Task: estimate the r²SCAN with HSE06 band edges result for Mn on Ge's site in BeGeN2 in I-42d (in equilibrium with the phases into which the crystal would decompose).
Answer: formation energy with Fermi level in mid gap 1.71 eV

Task: estimate the HSE06 result for interstitial Si in Al4SiO8 in C2/m.
Answer: transition level above valence band (-1/-2) 6.45 eV and transition level below conduction band (-1/-2) 0.18 eV

Task: estimate the r²SCAN with HSE06 band edges result for the point defect Oᵢ in cubic Zn₄B₆O₁₃ in I4̄3m, No. 217 (growth conditions giving the lowest defect formation energy).
Answer: formation energy with Fermi level in mid gap 3.03 eV

Q: What does r²SCAN give for a (1 0 0) slab of orthorhombic AlIn₂N₃ in Cmc2₁, No. 36 (terminated by In over N)?
A: The surface energy is 1.7 J/m2.